First-principles data

Compound, Space group, Case, Functional, Elastic strain energy [meV/atom], Direction-averaged in-plane stress σip (positive for tension) [GPa]
AlGaN2, R-3m, +1% biaxial strain in the (11-20) plane, PET-OMat-S (machine-learned potential), 2.954, 5.195